Simulation summary

At the PBEsol on r²SCAN geometries level, a tin substitutional on nitrogen (Sn_N) in V2N (divanadium nitride) in P-31m, #162 (lowest-energy inequivalent site, rich limits bounded by the elemental phases or spontaneous vacancy formation, competing compounds not considered) (remark: not checked against measurements) shows a solution energy (V-rich, Sn from bulk Sn) of 5.99 eV and a solution energy (N-rich, Sn from bulk Sn) of 9.37 eV.
According to binary-encounter-Bethe (BEB) theory on Hartree-Fock orbitals with an ωB97M-V threshold, gaseous ScH(NEtMe)2 (name: bis(ethylmethylamido)hydridoscandium) (remark: not checked against measurements) has a total electron-impact ionization cross section at 8 eV of 0.0298 Å², a total electron-impact ionization cross section at 10 eV of 0.559 Å², a total electron-impact ionization cross section at 12 eV of 1.60 Å², a total electron-impact ionization cross section at 15 eV of 3.89 Å², a total electron-impact ionization cross section at 20 eV of 9.18 Å² and a total electron-impact ionization cross section at 30 eV of 17.0 Å².